DFT results

otherwise H-covered Si(001)-2×1, band of the twist of SiH2 bonded to two Si (one mode per cell) at the reacting site before the step Cl* + H* → HCl(g) (with one atom from each of two neighbouring top atoms that aren't dimerised (SiH-Cl and SiH-H); each site atom also has an outer H), 2.4 nm² cell
functional: DFT-PBEsol
remark: not checked against measurements
IR intensity per cell from the dynamic dipole normal to the surface: 0.0 km/mol

α-cristobalite SiO2(101) with 4.9 single silanols per nm², band of the torsion of OH bonded to Si (2 modes per cell) at the reacting site before the step Hf-O-H* + HfCl4 → Hf-O-HfCl3* + HCl (earlier: HfCl4 binds at O-H and loses Cl as HCl, then H2O replaces the grafted group's Cl with OH, releasing HCl (three times)), 1.6 nm² cell
functional: rev-vdW-DF2
remark: not checked against measurements
IR intensity per cell from the dynamic dipole normal to the surface: 30 km/mol